tetragonal Ti₂RuZn (P4/mmm), neutral hydrogen interstitial (Hᵢ), 32-site supercell / GGA-PBEsol / DOS within ~0.4 eV of E_F 0.567 states/eV per atom
InGa2AlAs4 (I-42m), Sb substituting for As, 1 in 16 / r2SCAN+D3(BJ)-ATM / computed widest DOS gap near the Fermi level E_F 0.912 eV / computed HOMO-LUMO energy gap ΔE_HL 0.912 eV
CdHg2Te3 (Cc), (010) surface, 13.8 Å film / r²SCAN / computed E_gap 0.80 eV
MgGeSn2O6 (R3), In substituting for Sn (site 1 of 2), 1 in 8 / r²SCAN / a-axis lattice constant 5.402 Å / cell length c 14.42 Å / average nearest-neighbor distance at the 6-coordinate dopant site 2.196 Å / volume change per atom -0.872 %
trigonal AlNbCN (11-20) surface (P3m1), 6.4 Å slab / HSE / ionisation energy 4.21 eV
tetragonal SrCa₂Pd₂ (P4/mbm), neutral vacant palladium site (VPd), 30-atom supercell, referenced to the pure elements / r²SCAN / E_f 1.46 eV
rhombohedral Na₂CaSnBr₆ (R3), sodium-site magnesium (MgNa) (site 2 of 2), substituted fraction x = 1/6 / r²SCAN / ΔE_sub 1.44 eV
LiH2SeI (Pmma), neutral Li interstitial, 40-atom cell / DD-RSH-CAM / computed widest DOS gap near the Fermi level E_F 2.599 eV / computed HOMO-LUMO energy gap ΔE_HL 2.470 eV / total magnetization of the cell 1 μB / maximum spin magnetic moment on a single atom 0.268 μB